Computed values

Formula & Case & Theory & Remark & Result \\
\hline
a 2-atom Fe cluster on TiN(111), with a full layer of O in the places of the next N & lowest form found, unreacted with the surface & RPBE & the same calculation in r2SCAN+rVV10 missed its lab check; an idealized termination & binding energy per atom against isolated adatoms (positive if bound) -0.17 eV; energy to detach one atom as an isolated adatom -0.33 eV; energy per atom relative to the bulk metal 2.13 eV; binding energy per atom against free atoms (positive if bound) 2.14 eV \\
aqueous cleavage of the Si-H bond of SiH$_3$-H by OH⁻ with N(CH$_3$)$_4$⁺ & 3 extra explicit H2O, [preassociated etchant] = 1 M, associative mechanism & ωB97M-V/SMD//B3LYP-D4 & this method missed its lab check; rough, as its top isn't a saddle & Gibbs energy barrier at 25 °C (largest rise from the reactants or any minimum reached first) 45.1 kJ/mol; log10 of the Eyring rate per bond in s⁻¹ (25 °C, 1 mol/L of preassociated etchant) 4.9 \\